Simulation summary

Compound & Symmetry & Case & Method & Remark & Result \\
\hline
a-InGaZnO$_4$ (cooling rate 3 K/ps) & - & interstitial H (charge 0; as H on metal; nearest metals Zn at 1.7 Å, Ga at 2.1 Å, Ga at 2.6 Å, In at 2.9 Å and In at 3.3 Å) & HSE06 on r2SCAN geometries & not checked against measurements; a learned potential made the glass; the structure isn't a minimum in HSE06; this form is never the stable one in HSE06 & standard deviation of the whole ESR pattern from In, Ga and H hyperfine splittings 17.5 mT; standard deviation of the whole ESR pattern from In, Ga and H hyperfine splittings (without the nucleus that adds most) 6.9 mT; participation ratio of the spin (as a share of a cell of about 170 atoms) 0.037 \\
Si(100)-(2×1):H,NH$_2$ with one of each on every dimer and all NH$_2$ along the same edge of the row & - & Si atom (bonded to H and 3 Cl, and to N of the surface) of intact adsorbed SiHCl3, coverage 0.85 × 10¹⁴ cm⁻² & HSE06 ΔSCF on r2SCAN+rVV10 geometries & not checked against measurements & core-level Si 2p3/2 binding-energy shift (relative to Si bonded to H and 3 Cl in gaseous SiHCl3) -2.82 eV \\
amorphous SiO$_2$ with 4.1 OH/nm² & - & band of the O-H stretch of OH bonded to Si (2 modes per cell) at the reacting site before the step O-H* + SiMe3Cl → O-SiMe3* + HCl, 1.5 nm² surface cell & DFT-PBEsol & not checked against measurements; one small patch, and a learned potential made the glass & infrared intensity (per cell, field normal to the surface) 120 km/mol \\
bare Mo(110) surface & - & GaCl3 adsorbed on a full inhibitor layer of (dimethylamino)trimethylsilane (bound by SiMe3(NMe2) → SiC5H14N* + ½ H2; 2.0 per nm²), surface cell area 1.54 nm² & r2SCAN+rVV10 & - & shortest distance from the molecule's Cl to the surface's Mo 2.58 Å; shortest distance from the molecule's Ga to an inhibitor's C 1.94 Å; height of the precursor's Ga above the undisturbed layer's top heavy atom -1.3 Å; net Bader charge of the adsorbed molecule -0.50 e \\
monoclinic ZrO2 & P21/c & interstitial N, charge +2, spin 1/2, about C1 symmetry, nucleus: O with 4 Zr at 2.10 to 2.27 Å, 2.46 Å from the atom with the most spin & DFT-HSE06 & - & principal ¹⁷O hyperfine value (smallest in size) -9.07 MHz; principal ¹⁷O hyperfine value (middle in size) -9.09 MHz; principal ¹⁷O hyperfine value (largest in size) -19.3 MHz; core-polarization part of the isotropic ¹⁷O hyperfine coupling 2.40 MHz \\
polar orthorhombic hafnium(IV) oxide & Pca2$_1$, No. 29 & N$_{O}$, charge +2, spin 1/2, on the O site with 3 Hf at a mean 2.10 Å, about C1 symmetry, nucleus: Hf with 6 O at 1.99 to 2.28 Å and 1 N at 2.10 Å, 2.1 Å from the atom with the most spin & DFT-HSE06 & the electron may be partly the host's own & net spin on the atom (in its Voronoi cell) 0.001 electrons; net d spin on the atom (in its PAW sphere) -0.002 electrons \\
dissociation of adsorbed NBN into adsorbed BN and N on Ru(0001) & - & - & harmonic transition-state theory on rev-vdW-DF2 & this method missed its lab check on barriers & log10 of the forward rate constant in s⁻¹ (200 °C) 0.4; log10 of the forward rate constant in s⁻¹ (300 °C) 2.6; log10 of the forward rate constant in s⁻¹ (400 °C) 4.2; log10 of the backward rate constant in s⁻¹ (300 °C, per site at unit coverages) -0.8 \\
pristine α-Al$_2$O$_3$(0001) & - & etch step *AlCl + HCl(g) → *AlCl-Cl + H (on 1 O) (HCl splitting its H-Cl bond; once the site has reacted with 1 HCl), 1.37 nm² supercell & r2SCAN+rVV10 & - & length of the new Al-Cl bond in the product 2.32 Å \\
step in which adsorbed CH$_3$CH$_2$C(O)CHCHCHCH and adsorbed O react to give adsorbed CH$_3$CH$_2$C(O)CCHCHCH and adsorbed OH on Co(0001) & - & - & optB88-vdW//rev-vdW-DF2 & the same calculation in rev-vdW-DF2 missed its lab check & activation barrier from the separately adsorbed reactants 1.48 eV \\
copper (Cu) & Fm$\bar{3}$m, No. 225 & freestanding (110) thin film (t = 0.51 nm), number of atomic layers N = 4 & RPBE on rescaled r2SCAN geometries & this method missed its lab check on elements' work functions & work function 4.23 eV \\
bare W(110) & - & reaction Ru(EtCp)2 → C14H17Ru* + H* (by C-H scission; Ru(EtCp)2 = bis(ethylcyclopentadienyl)ruthenium) at a full inhibitor layer of butylphosphonic acid (bound by BuPO3H2 → PC4H10O3* + ½ H2; 5.4 per nm²), less one molecule per cell,, 1.48 nm² cell, gas at 10 Pa & transition-state theory on rev-vdW-DF2//r2SCAN+rVV10 & not checked against measurements; an unconfirmed saddle; the reference layer relaxed to a lower form; with estimated vibrations & Arrhenius activation energy of the reaction from the adsorbed state (250 °C) 1.88 eV; log10 of the rate constant of the reaction from the adsorbed state in s⁻¹ (250 °C) -5.5; log10 of the reverse rate constant in s⁻¹ (250 °C) 9.2; log10 of the reaction probability per collision (250 °C) -20.0 \\